Within r2SCAN+rVV10, orthorhombic KU2Se6 (Immm) is found to have a density of 6.73 g/cm³, an energy above competing phases of -22 meV/atom, a cohesive energy of 4.60 eV/atom and a states at Fermi level of 0.12 per eV per atom.
Within PBE, rhombohedral CsTl4I5 (R-3m) is found to have a formation energy of -0.85 eV per atom.
Tl2GeTeO6 (R3) was studied in HSE06, where its calculated least direct gap equals 3.29 eV.
tetragonal MgCoGe (P4/nmm) (no spin) was studied in r2SCAN, where its shear modulus equals 57 GPa and its Young's modulus equals 145 GPa.
Within r2SCAN, hexagonal Pa2InC (P63/mmc) is found to have a formation energy of -0.34 eV per atom.
monoclinic Rb4NiO3 (Cc) was studied in r2SCAN, where its density equals 4.08 g/cm³, its energy above competing phases equals 45 meV/atom and its cohesive energy equals 3.18 eV/atom.
monoclinic NaNiAlO4 (P2/m) was studied in r2SCAN+rVV10, where its shear modulus equals 55 GPa and its Young's modulus equals 139 GPa.
tetragonal Ba4InNbO8 (P4/nmm) was studied in r2SCAN, where its volume equals 16.6 Å³ per atom.
Within r2SCAN, monoclinic Na3MoRh2As3 (P21/m) is found to have a density of 5.68 g/cm³, a cohesive energy of 3.68 eV/atom and a states at Fermi level of 0.295 per eV per atom.
Within HSE06, tetragonal KCdP (P4/nmm) is found to have a calculated band gap of 1.27 eV.
tetragonal Y2BiO4Cl (P4mm) was studied in HSE06+D3, where its calculated band gap equals 2.98 eV.
Within r2SCAN, monoclinic Na3Mn2O2S2 (C2) is found to have a density of 2.99 g/cm³, an energy above competing phases of 121 meV/atom and a cohesive energy of 3.87 eV/atom.
Mn2PdAu2 (I4/mmm) was studied in r2SCAN, where its largest atomic moment equals 4.17 μB, its magnetisation equals 0.00 T, its size of the spin polarisation at Fermi level equals 0.0 % and its lead of parallel spins over the best other order equals -51 meV per magnetic atom.
tetragonal Re2NiIr2 (I4/mmm) was studied in r2SCAN, where its volume equals 13.8 Å³ per atom.
Within r2SCAN, monoclinic Na2AgF4 (P21/c) is found to have a volume of 14.5 Å³ per atom.
monoclinic LiSrAlP2 (P21/c) was studied in PBE, where its calculated least direct gap equals 1.52 eV.
Within HSE06, Ba2EuWO6 (Fm-3m) is found to have a calculated least direct gap of 0.46 eV.
orthorhombic perovskite NaVF3 was studied in PBE, where its volume equals 12.7 Å³ per atom.
Within r2SCAN, orthorhombic KCu2TaS4 (Ama2) is found to have a volume of 23.7 Å³ per atom.
orthorhombic LiCa (Cmcm) was studied in PBE, where its formation energy equals 0.03 eV per atom.
Within r2SCAN+U, BaLa2Cr2TiO9 (P-3m1) is found to have a calculated band gap of 2.50 eV.
tetragonal PbCu2O4 (I41/a) was studied in r2SCAN, where its density equals 8.64 g/cm³, its energy above competing phases equals 3 meV/atom and its cohesive energy equals 3.96 eV/atom.
Within r2SCAN+rVV10, monoclinic Cs3FeO3 (P21/m) is found to have a formation energy of -1.56 eV per atom.
Within r2SCAN+rVV10, orthorhombic CuCl2 (Pnnm) is found to have a density of 3.54 g/cm³, an energy above competing phases of 7 meV/atom and a cohesive energy of 3.05 eV/atom. In the lab, CuCl2 (C2/m) shows a density of 3.39 g/cm³ (293 to 298 K) and a cohesive energy of 2.85 eV per atom (heats of formation).